DFT results

When perovskite dysprosium cobaltite is calculated with r2SCAN+U, the Dy-projected mean phonon frequency is 142 cm^-1, the Co-projected mean phonon frequency is 329 cm^-1 and the O-projected mean phonon frequency is 472 cm^-1. When vacancy-ordered double perovskite Cs2PdI6 is calculated with r2SCAN+rVV10, the arithmetic mean of the phonon frequencies is 78 cm^-1, the Debye temperature ΘD based on the mean phonon frequency ⟨ω⟩ is 150 K, the width of the largest phonon bandgap is 52 cm^-1, the ZPE is 14.5 meV per atom and the specific heat cv at 298 K is 0.195 J g⁻¹ K⁻¹.